Simulation summary

| Formula | Symmetry | System | Theory | Result |
|---|---|---|---|---|
| Ru4GeSi3 | R3 | - | DFT (PBEsol) | lowest optical phonon at the zone centre (negative if imaginary) 149.2 cm⁻¹ |
| Al3AgLa | I4mm, no. 107 | - | PET-MAD-S 1.6 (machine-learned potential) | lowest optical phonon at the zone centre (negative if imaginary) 81.31 cm⁻¹ |
| boron nitride | Fmm2, no. 42 | - | GFN1-xTB (tight binding) | lowest optical phonon at the zone centre (negative if imaginary) 635.2 cm⁻¹ |
| CrN | P-6m2 | on the lattice of WN | MACE-MPA-0 (machine-learned potential) | lowest optical phonon at the zone centre (negative if imaginary) -231.1 cm⁻¹ |
| hcp Ir | P63/mmc | at 15 GPa | DFT (PBEsol) | lowest optical phonon at the zone centre (negative if imaginary) 140.5 cm⁻¹ |
| TaTi | Cmmm, no. 65 | (001) plane strained biaxially by +3%, remaining dimensions unchanged | EAM (force field) | lowest optical phonon at the zone centre (negative if imaginary) 79.50 cm⁻¹ |
| ZnHgSeTe | P3m1, no. 156 | - | MACE-MPA-0 (machine-learned potential) | lowest optical phonon at the zone centre (negative if imaginary) 34.37 cm⁻¹ |
| Be2LaN2Cl | P-6m2 | - | PET-MAD-S 1.6+D3(BJ) (machine-learned potential) | lowest optical phonon at the zone centre (negative if imaginary) -84.24 cm⁻¹ |
| VTl3Se4 | I-43m, no. 217 | - | DFT (PBEsol) | lowest optical phonon at the zone centre (negative if imaginary) 30.96 cm⁻¹; mean electronic relative permittivity 10.12; long-wavelength refractive index (mean over directions) 3.180; birefringence (extraordinary less ordinary index) 0.000 |
| ordered Sn0.5Ge0.5O2 | - | two-dimensional crystal, uniaxial ε = +1.6% along the shortest lattice translation | PBE+D3(BJ) | lowest optical phonon at the zone centre (negative if imaginary) 114.7 cm⁻¹ |
| Bi4AuPdSb4 | C222, no. 21 | - | MACE-MPA-0 (machine-learned potential) | lowest optical phonon at the zone centre (negative if imaginary) 15.98 cm⁻¹ |
| ordered CdS0.5Se0.5 | P4/mmm, no. 123 | uniaxial strain ∥ [001]: +1.6%, transverse dimensions constant | DFT (PBEsol) | lowest optical phonon at the zone centre (negative if imaginary) 38.84 cm⁻¹ |
| Sn2AlKO6 | P4/mmm, no. 123 | - | MACE-MPA-0 (machine-learned potential) | lowest optical phonon at the zone centre (negative if imaginary) -350.8 cm⁻¹ |
| calcite-type aluminum orthoborate | - | biaxially strained by +1.5% in the (0001) plane | DFT (PBEsol) | lowest optical phonon at the zone centre (negative if imaginary) 311.9 cm⁻¹; mean electronic relative permittivity 3.274; long-wavelength refractive index (mean over directions) 1.809; birefringence (extraordinary less ordinary index) -0.095 |
| lithium scandate | P41212, no. 92 | - | MACE-MPA-0+D3(BJ) (machine-learned potential) | lowest optical phonon at the zone centre (negative if imaginary) 39.20 cm⁻¹ |
| rhombohedral LaGaO3 | R-3c | -1.2% biaxial strain in the (0001) plane | DFT (PBE) | lowest optical phonon at the zone centre (negative if imaginary) -45.06 cm⁻¹ |
| TaKO2S | P4mm, no. 99 | - | PET-OMat-S (machine-learned potential) | lowest optical phonon at the zone centre (negative if imaginary) 113.3 cm⁻¹ |
| Cu2AgIr | P2/m, no. 10 | - | PET-OMat-S (machine-learned potential) | lowest optical phonon at the zone centre (negative if imaginary) 68.02 cm⁻¹ |
| IrPtGeSi | Pm | - | PET-OMAD-S (machine-learned potential) | lowest optical phonon at the zone centre (negative if imaginary) 63.73 cm⁻¹ |
| Al4Pt | Ccce, no. 68 | - | PET-OMat-S (machine-learned potential) | lowest optical phonon at the zone centre (negative if imaginary) -37.20 cm⁻¹ |
| 2H-copper gallium oxide | - | biaxially strained by +0.8% in the (0001) plane | AM05 | lowest optical phonon at the zone centre (negative if imaginary) 42.64 cm⁻¹ |
| Cd2AgCCl | P4/mmm, no. 123 | - | MACE-MPA-0 (machine-learned potential) | lowest optical phonon at the zone centre (negative if imaginary) 22.11 cm⁻¹ |
| Al2YLuO6 | I-42m, no. 121 | - | DFT (PBEsol) | lowest optical phonon at the zone centre (negative if imaginary) -193.4 cm⁻¹; mean electronic relative permittivity 4.288 |
| L10 GaTi | - | biaxially strained by +1.2% in the (001) plane | r2SCAN meta-GGA | lowest optical phonon at the zone centre (negative if imaginary) 199.8 cm⁻¹ |